First-principles data

The neutral magnesium vacancy (VMg) (12-fold site) in Mg<sub>2</sub>ZrRh [P4mm] (supercell of 32 atoms) was studied in r²SCAN, where its mean outward shift of the defect site's first shell of neighbours equals 0.000 Å and its largest shift of a host atom equals 0.202 Å. Within BEEF-vdW, a neutral oxygen interstitial defect (O<sub>i</sub>) in Ti<sub>6</sub>PtIn [Pm-3] (supercell of 32 atoms) is found to have a density of states within about 0.4 eV of the Fermi level of 1.168 states/eV per atom. Within sX-LDA, the (1 0 0) SrCaHgP<sub>2</sub> surface [Cmc2<sub>1</sub>] (8.5 Å thick film) is found to have an ionization energy of 4.2 eV. Within r²SCAN, scandium-site tungsten (W<sub>Sc</sub>) in zircon-type ScVO<sub>4</sub> (1 out of 6) is found to have a net spin moment of the cell of 3 μB and a largest spin moment on one atom of 0.778 μB.